With HSE06, we obtain for IrNiCu (I4mm) (remark: without LO-TO splitting) an ω<sub>max</sub>(Γ) of 262 cm^-1.